DFT results

When the (11-20) trigonal Zn2CaSrSi2 surface (P-3m1) (slab thickness = 10.5 Å) is calculated with PBEsol, the ionization energy is 3.15 eV.

When a (001) thin film of RuMgO4 (approximately 8 Å in thickness, {101}-oriented with respect to the parent tetragonal axes) is calculated with PBEsol+DMFT, the largest lasting moment of a d shell in the paramagnet is 1.179 μB and the largest instantaneous moment of a d shell is 1.951 μB.

When a neutral platinum-on-tin antisite (Pt_Sn) in tetragonal Sn2InPt9 (P4/mmm) (relative to the pure elements, supercell of 24 atoms) is calculated with AM05 (remark: doubtful: it includes the strain energy of another functional's geometry), the defect formation energy is 2.37 eV.

When the (11-20) rhombohedral AuPd2V surface (R3m) (slab thickness = 4.1 Å) is calculated with r2SCAN (remark: doubtful), the density of states within about 0.2 eV of the Fermi level is 0.944 states/eV per atom.

We ran r2SCAN+rVV10 on a niobium dopant on a tin site (Nb_Sn) in cubic SnTi3 (Pm-3m) (1 of 8 replaced) and found that its density of states within about 0.4 eV of the Fermi level is 1.234 states/eV per atom.

We ran r2SCAN on tetragonal Ni2SmB2C (I4/mmm) and found that its density of states within about 0.2 eV of the Fermi level is 0.954 states/eV per atom, its spin polarisation near the Fermi level is 70.54 % and its largest spin moment on one atom is 5.155 μB.

When the (001) monoclinic SnGa2CdO6 surface (C2/c) (slab thickness = 11.1 Å) is calculated with r2SCAN-L, the ionization energy is 6.07 eV.

When the (010) surface of Sr2Ag2Ge (C2/c) (11.9 Å film) is calculated with PET-OMat-S (machine-learned potential), the surface energy is 0.55 J/m2.

When the (100) tetragonal Zn3Se2Te surface (I-4m2) (slab thickness = 8.2 Å) is calculated with N12, the electron affinity is 3.49 eV.

When RbGeF2Cl (P21/m) is calculated with r2SCAN-L, the mean electron mass is 1.11 m_e.

We ran r2SCAN on a neutral aluminum vacancy (V_Al) in monoclinic AlBa2Te4 (P21/m) (relative to the pure elements, supercell of 28 atoms) (remark: doubtful) and found that its defect formation energy is 3.78 eV.

We ran HSE06 on rhombohedral Sc2PBi (R-3m) and found that its calculated band gap is 0.00 eV.

We ran r2SCAN on a gold dopant on a ruthenium site (Au_Ru) in hexagonal Ru2B3 (P63/mmc) (1 of 16 replaced) and found that its substitution energy is 4.18 eV.

When a neutral yttrium vacancy (V_Y) (6-fold site) in orthorhombic Y2SSe2 (Cmcm) (cell size N_atoms = 30) is calculated with r2SCAN+D3(BJ) (remark: doubtful), the net spin moment of the cell is 0.111 μB and the largest spin moment on one atom is 0.018 μB.

When the (11-20) rhombohedral Hg3MgS3Se surface (R3m) (slab thickness = 4.2 Å) is calculated with PET-MAD-S 1.6 (machine-learned potential), the surface energy is 0.26 J/m2.

We ran r2SCAN on the (001) surface of CaCrO3 (Pnma) (7.8 Å film) (remark: not the ground state) and found that its net moment is 0.40 μB/atom.

When the (10-10) trigonal Zn2RuZr3 surface (P-3m1) (slab thickness = 15.9 Å) is calculated with PBEsol, the surface energy is 1.82 J/m2.

When a manganese dopant on a cobalt site (Mn_Co) (next to 9 Co and 3 Cu) in rhombohedral Cu3Ni2Co3 (R3m) (16.7% Mn doping) is calculated with PBEsol, the lattice constant a is 2.459 Å, the lattice constant c is 48.92 Å, the mean distance from the doped site to its 12 nearest neighbours is 2.458 Å and the change in volume per atom is -0.341 %.

We ran HSE06 on the (110) orthorhombic barium vanadium trisulfide surface (slab thickness = 17.2 Å) and found that its largest spin moment on one atom is 1.135 μB.

We ran WC on monoclinic AuAg3Cs6I2 (C2) (remark: doubtful: it includes the strain energy of another functional's geometry) and found that its energy of mixing from Cs3Au2I and Cs3Ag2I in the C2/c structure is 0.655 meV/atom.

When a neutral lead vacancy (V_Pb) (next to 2 S and 4 Se) in orthorhombic SnPb3S2Se2 (Cmmm) (cell size N_atoms = 32) is calculated with r2SCAN, the calculated widest gap near the Fermi level is 0.417 eV and the calculated gap between filled and empty levels is 0.417 eV.

When monoclinic Ni3RuSiGe (Pm) is calculated with PET-OMat-S (machine-learned potential), the volume is 12.2 Å³/atom.

We ran PBEsol on tetragonal Ir2HfSc (I4/mmm) and found that its elastic Debye temperature is 288.6 K.

When trigonal CeLi3As2 (P-3m1) is calculated with r2SCAN, the density of states within about 0.4 eV of the Fermi level is 1.195 states/eV per atom, the spin polarisation near the Fermi level is 88.30 % and the largest spin moment on one atom is 0.803 μB.